First-principles data

According to PBE, ordered Sn<sub>0.25</sub>Si<sub>0.25</sub>Ge<sub>0.5</sub> (#115) (+0.75% biaxial strain parallel to (100)) has a cell length c of 5.978 angstrom, a volumetric mass density of 4.676 g/cc, a mean nearest-neighbor separation of 2.522 angstrom, a d<sub>min</sub>(Ge–first shell) of 2.476 angstrom, a first-shell Ge bond distance (max.) of 2.654 angstrom and an ε<sub>zz</sub> (z normal to the (100) plane) of -0.382 %.
Measurements on unstrained KCu4Se3 (P4/mmm) find a = 4.019, c = 9.72 Å. According to r2SCAN, KCu<sub>4</sub>Se<sub>3</sub> (#123) (uniaxially strained by +1.2% along [100]) has a cell length c of 9.780 angstrom, a volumetric mass density of 5.641 g/cc, a mean nearest-neighbor separation of 2.560 angstrom, a d<sub>min</sub>(Cu–first shell) of 2.416 angstrom, a first-shell Cu bond distance (max.) of 2.825 angstrom and an average lateral strain of -0.345 %.
According to PBEsol, PdNaPSe4 (I4/mcm, #140) ((100) in-plane biaxial strain of -1%) has a cell length c of 12.86 angstrom, a volumetric mass density of 4.422 g/cc, a mean nearest-neighbor separation of 2.383 angstrom, a d<sub>min</sub>(Pd–first shell) of 2.437 angstrom, a first-shell Pd bond distance (max.) of 2.437 angstrom and an ε<sub>zz</sub> (z normal to the (100) plane) of 0.984 %.
At the PBE level, TaNb6C7 (R-3m) (+1% uniaxial strain along [11-20]) shows a cell length c of 54.24 angstrom, a volumetric mass density of 8.614 g/cc, a mean nearest-neighbor separation of 2.235 angstrom, a d<sub>min</sub>(Ta–first shell) of 2.228 angstrom, a first-shell Ta bond distance (max.) of 2.238 angstrom and an average lateral strain of -0.247 %.
At the PBE level, Sr2LaRuO6 (R-3) (-1.5% biaxial strain in the (11-20) plane) shows a cell length c of 13.99 angstrom, a volumetric mass density of 5.726 g/cc, a mean nearest-neighbor separation of 2.114 angstrom, a d<sub>min</sub>(O–first shell) of 1.965 angstrom, a first-shell O bond distance (max.) of 1.981 angstrom and an ε<sub>zz</sub> (z normal to the (11-20) plane) of 1.250 %.
According to PBE, ordered Ge<sub>0.75</sub>Sn<sub>0.25</sub> (#160) (uniaxially strained by -1.5% along [11-20]) has a cell length c of 20.85 angstrom, a volumetric mass density of 5.227 g/cc, a mean nearest-neighbor separation of 2.541 angstrom, a d<sub>min</sub>(Ge–first shell) of 2.494 angstrom, a first-shell Ge bond distance (max.) of 2.686 angstrom and an average lateral strain of 0.345 %.
According to PBEsol, Mn<sub>2</sub>CoCuSb<sub>2</sub> (#115) (+3% biaxial strain parallel to (100)) has a cell length c of 6.103 angstrom, a volumetric mass density of 7.605 g/cc, a mean nearest-neighbor separation of 2.527 angstrom, a d<sub>min</sub>(Co–first shell) of 2.483 angstrom, a first-shell Co bond distance (max.) of 2.556 angstrom and an ε<sub>zz</sub> (z normal to the (100) plane) of -2.644 %.
According to PBEsol, GaAl<sub>6</sub>P<sub>7</sub> (#160) (uniaxially strained by +2% along [1-100]) has a cell length c of 66.01 angstrom, a volumetric mass density of 2.580 g/cc, a mean nearest-neighbor separation of 2.368 angstrom, a d<sub>min</sub>(P–first shell) of 2.361 angstrom, a first-shell P bond distance (max.) of 2.387 angstrom and an average lateral strain of -0.508 %.
At the PBE level, CoNiTe<sub>2</sub> (#164) (at 20 GPa) shows a cell length c of 5.038 angstrom, a volumetric mass density of 9.800 g/cc, a mean nearest-neighbor separation of 2.513 angstrom, a d<sub>min</sub>(Ni–first shell) of 2.519 angstrom, a first-shell Ni bond distance (max.) of 2.555 angstrom and a ΔV/V<sub>0</sub> of -12.59 %.
According to PBEsol, AgCdC<sub>12</sub> (#191) (remark: doubtful) has a cell length c of 12.82 angstrom.
At the PBE level, ordered Si<sub>0.5</sub>Ge<sub>0.5</sub> (#187) (+0.8% biaxial strain parallel to (10-10)) shows a cell length c of 13.16 angstrom, a volumetric mass density of 3.740 g/cc, a mean nearest-neighbor separation of 2.429 angstrom, a d<sub>min</sub>(Si–first shell) of 2.407 angstrom, a first-shell Si bond distance (max.) of 2.458 angstrom and an ε<sub>zz</sub> (z normal to the (10-10) plane) of -0.345 %.
According to PBE, Sr<sub>2</sub>HfTiO<sub>6</sub> (#87) (uniaxially strained by +1% along [110]) has a cell length c of 8.100 angstrom, a volumetric mass density of 6.293 g/cc, a mean nearest-neighbor separation of 2.125 angstrom, a d<sub>min</sub>(Hf–first shell) of 2.074 angstrom, a first-shell Hf bond distance (max.) of 2.092 angstrom and an average lateral strain of -0.206 %.